HSE06 on r²SCAN geometries run on InGaZnO4 with an amorphous structure, Zn atom (bonded to 4 O; 3.65 Å from the defect) at interstitial H (charge -1; as H on metal; nearest metals In at 1.7 Å, Ga at 2.4 Å, In at 2.6 Å, In at 3.1 Å and In at 3.2 Å) (remark: such values missed their lab check; a learned potential made the glass; usually not the lowest form at this charge) finished: quadrupole coupling C_Q of ⁶⁷Zn = 20.2 MHz